When monoclinic La₃YFe₄O₁₂ (Pm) is calculated with r2SCAN+U, the formation energy from the elements is -2.84 eV per atom.
When hexagonal LuPdSn (P6̄2m) is calculated with r2SCAN meta-GGA, the Lu 5d projected DOS at the Fermi level (states/eV per Lu atom) is 0.42, the Lu 4f projected DOS at the Fermi level (states/eV per Lu atom) is 0.001, the Pd 4d projected DOS at the Fermi level (states/eV per Pd atom) is 0.14, the Sn 5s projected DOS at the Fermi level (states/eV per Sn atom) is 0.035 and the Sn 5p projected DOS at the Fermi level (states/eV per Sn atom) is 0.36.
When triclinic RbAsClF₃ (P1̄) is calculated with r2SCAN meta-GGA, the average QTAIM charge of Rb is 0.91 e, the average QTAIM charge of As is 1.98 e, the average QTAIM charge of Cl is -0.72 e and the average QTAIM charge of F is -0.72 e.
When SrPb2I6 (C2/m) is calculated with r2SCAN+rVV10, the DOS effective mass m*_DOS (holes) is 3.4 m_e, the effective valence band density of states (300 K) is 1.6e+20 cm⁻³ and the valence-band separation Ev1 − Ev2 is 0.01 eV.
We ran r2SCAN meta-GGA on orthorhombic LaRhAl (Pnma) and found that its V/N is 21.0 A^3/atom.
We ran r2SCAN meta-GGA on HfZrAgAu (P4mm) and found that its unscreened Drude ħω_p is 4.25 eV, its minimum unscreened plasma energy over polarizations is 3.87 eV, its ħω of the lowest plasmon is 12.99 eV, its solar absorptance of an opaque sample is 46 %, its daylight transmittance of a 10 nm film is 17 % and its bandwidth of hyperbolic dispersion is 0.00 eV.
When Zr4Ga2Al9Si (Pmmm) is calculated with r2SCAN meta-GGA, the ρλ product along the least favorable axis is 45.5 ×10⁻¹⁶ Ω m².
When cubic MgNi₄Cu (F4̄3m) is calculated with r2SCAN meta-GGA, the Ni 3d orbital occupancy per atom is 8.9, the mean energy of the filled nickel 3d states measured from the Fermi level is -1.93 eV, the Cu 3d orbital occupancy per atom is 9.8 and the mean energy of the filled copper 3d states measured from the Fermi level is -2.57 eV.
When cubic Ca₃Co₄Si₄ (I4̄3m) is calculated with r2SCAN meta-GGA, the reflectivity at 450 nm is 40 %, the reflectivity at 550 nm is 44 %, the reflectivity at 633 nm is 43 % and the reflectivity at 650 nm is 43 %.
We ran r2SCAN+rVV10 on triclinic C₂₆H₃₆N₂O₆P₂ (P1̄) and found that its me* is 11.00 m_e.
When tetragonal YFeRh₄Ga₂ (P4/mmm) is calculated with r2SCAN meta-GGA, the bulk modulus B is 177 GPa.
We ran r2SCAN meta-GGA on monoclinic Sr₃Ir₂Zn₄ (C2/m) and found that its DOS at the Fermi level is 0.43 per eV per atom.
When SrRh3P3 (C2/m) is calculated with r2SCAN meta-GGA, the Bader volume averaged over Sr sites is 18.9 Å^3, the Bader volume averaged over Rh sites is 18.0 Å^3 and the Bader volume averaged over P sites is 18.7 Å^3.
When rhombohedral Gd₃ScO₆ (R3̄) is calculated with r2SCAN meta-GGA, the conduction-band density-of-states effective mass is 0.84 m_e, the conduction band effective density of states Nc at 300 K is 1.9e+19 cm⁻³, the energy of the next same-spin conduction band above the lowest conduction band is 0.16 eV, the hole effective mass mp* is 6.7 m_e, the DOS effective mass m*_DOS (holes) is 13 m_e and the effective valence band density of states (300 K) is 1.2e+21 cm⁻³.
We ran r2SCAN meta-GGA on monoclinic Mn₂TiS₄ (C2/m) and found that its stiffness coefficient c11 is 123 GPa, its stiffness coefficient c12 is 38.5 GPa, its stiffness coefficient c13 is 54.1 GPa, its stiffness coefficient c22 is 128 GPa, its stiffness coefficient c23 is 32.6 GPa and its stiffness coefficient c33 is 135 GPa.
We ran r2SCAN meta-GGA on orthorhombic InBO₃ (Pnma) and found that its b-axis hole effective mass is 3.0 m_e, its hole effective mass along [001] is 5.2 m_e and its a-axis hole mass mh,a is 21 m_e.
When monoclinic MgFe₂Cl₈ (C2/m) is calculated with r2SCAN+U+rVV10, the Bader volume averaged over Mg sites is 5.5 Å^3, the Bader volume averaged over Fe sites is 11.2 Å^3 and the Bader volume averaged over Cl sites is 31.6 Å^3.
We ran HSE06 hybrid DFT on rhombohedral Ra₂YbMoO₆ (R3̄m) and found that its computed band gap is 0.40 eV.
We ran r2SCAN meta-GGA on cubic Sc₆Mg₂N (Fm3̄m) and found that its reflectivity at 450 nm is 38 %, its reflectivity at 550 nm is 50 %, its reflectivity at 633 nm is 60 % and its reflectivity at 650 nm is 60 %.
We ran r2SCAN meta-GGA on monoclinic CuNiSe₄ (P2₁/c) and found that its shortest Se–Se bond length is 2.36 Å, its first-neighbor distance r(Ni–Se) is 2.51 Å and its first-neighbor distance r(Cu–Se) is 2.55 Å.
We ran r2SCAN+U on trigonal NiRh₂O₆ (P3̄1m) and found that its V/N is 10.3 A^3/atom.
When triclinic C₁₂H₁₄N₂O₄SZn (P1̄) is calculated with r2SCAN+rVV10 shifted to the HSE06 gap, the refractive index for 589 nm light polarised at an angle of 20° to the a-axis is 1.57, the refractive index for 589 nm light polarised at an angle of 33° to the b-axis is 1.88 and the refractive index at 589 nm at 32° to the c axis is 1.98.
When rhombohedral Y₄Ag₂AuAl (R3̄m) is calculated with r2SCAN meta-GGA, the imaginary part of the dielectric constant due to interband transitions at 0.5 eV is 69, the imaginary part of the dielectric constant due to interband transitions at 0.75 eV is 36, the imaginary part of the dielectric constant due to interband transitions at 1 eV is 21, the imaginary part of the dielectric constant due to interband transitions at 1.25 eV is 16, the imaginary part of the dielectric constant due to interband transitions at 1.5 eV is 13 and the imaginary part of the dielectric constant due to interband transitions at 2 eV is 11.
We ran r2SCAN meta-GGA on cubic Mn₆Ni₁₆P₇ (Fm3̄m) and found that its imaginary part of the dielectric constant due to interband transitions at 3 eV is 14 and its imaginary part of the dielectric constant due to interband transitions at 5 eV is 7.4.